Simulation summary

* TiCoSn in Pnma: r2SCAN meta-GGA width of the magnon spectrum 265 meV